Simulation summary

Calculations on Al3Sc [No. 221] (L1_2, 8 GPa constant pressure, tensile load along [100], other stress components relaxed, stress and strain referenced to the state under pressure) with DFT (r2SCAN) (remark: past the first instability in r2SCAN) yield a min. phonon freq. (17.5% tensile strain, small-supercell q-points, excl. Γ acoustic modes, imaginary if < 0) of -2.50 THz, a min. phonon freq. (20% tensile strain, small-supercell q-points, excl. Γ acoustic modes, imaginary if < 0) of -3.72 THz, a min. phonon freq. (22.5% tensile strain, small-supercell q-points, excl. Γ acoustic modes, imaginary if < 0) of -4.44 THz and a min. phonon freq. (25% tensile strain, small-supercell q-points, excl. Γ acoustic modes, imaginary if < 0) of -5.03 THz.
Calculations on a Ga atom (bonded to 4 O at 1.83 to 1.87 Å) in amorphous In-Ga-Zn oxide (In:Ga:Zn = 10:1:1) (defect-free, quenched sample 7) with r²SCAN with semicore states (remark: such values missed their lab check; a learned potential made the glass) yield a nuclear quadrupole coupling constant C_Q of ⁷¹Ga of -11.7 MHz.
Calculations on the band of the symmetric C-H stretch of CH3 bonded to N (6 modes per cell) at the reacting site after the step Ge-H* + Hf(NMe2)4 → Ge-Hf(NMe2)3* + HNMe2 on hydrogen-terminated germanium (111) with one hydrogen atom on every surface atom (supercell cross-section 1.2 nm²) with DFT (PBEsol) (remark: not checked against measurements; the product may have lower forms) yield an infrared band strength per cell for out-of-plane polarisation of 58 km/mol.
Calculations on O_N at an a-type edge threading dislocation in GaN [No. 186] (Burgers vector 1/3⟨11-20⟩, line along [0001], glide plane (1-100), core structure: 8 ring, one defect per 10.4 Å of line) with DFT (r2SCAN) yield a nearest-neighbor distance of O at the dislocation core, charge state +1 of 1.83 Å, a q_Löwdin(O) at the dislocation core, defect charge q = +1 of -0.69 e, a distance of the lowest-energy site from the dislocation core centre, charge state +1 of 0.6 Å and a percentage excess in Voronoi volume, in the pristine core, at its preferred site in charge state +1 of 4.4 %.
With r²SCAN with semicore states, we obtain for an In atom (bonded to 6 O at 2.10 to 2.40 Å) in amorphous In-Ga-Zn oxide (In:Ga:Zn = 5:1:3) (defect-free, quenched sample 5) (remark: such values missed their lab check, which had only other elements; a learned potential made the glass) an indium-115 quadrupolar coupling C_Q of -109 MHz.
Calculations on an isolated Pd adatom on Ru(0001) with DFT (PBEsol) (remark: the same calculation in r2SCAN+rVV10 missed its lab check on metal adatoms) yield an E_ads (vs. isolated atom, negative = bound) of -4.113 eV.
Calculations on an O atom (bonded to 1 In and 2 Ga; 1.59 Å from the defect) at an O vacancy (charge +2; the missing O was bonded to 3 Ga; nearest metals Ga at 1.8 Å, Ga at 2.3 Å, Ga at 2.4 Å, Ga at 2.5 Å and In at 3.5 Å) in amorphous InGaO_x (In/Ga = 1/5) with HSE06 on r²SCAN geometries (remark: such values missed their lab check; a learned potential made the glass) yield a C_Q (e²qQ/h) of ¹⁷O of 4.77 MHz.
With r²SCAN ΔSCF on r²SCAN+rVV10 geometries, we obtain for a C atom (in C11H19O2; bonded to H and 2 C) of reacted 2,2,6,6-tetramethyl-3,5-heptanedione (enol) (split into C11H19O2 (on Cu) and H (on O)) on bare (111) face of Cu2O (0.81 nm⁻² coverage) (remark: its lab check passed, but had no case like this; another termination may be more stable; the surface is metastable, as it has a lower form; includes a rearrangement of the slab; other products may be lower; less sure, as electrons probably drifted into a level that the hole pulls down) a binding energy Eb of the carbon 1s level with respect to the vacuum level of the surface without adsorbates (calibrated to one measured line) of 289.21 eV.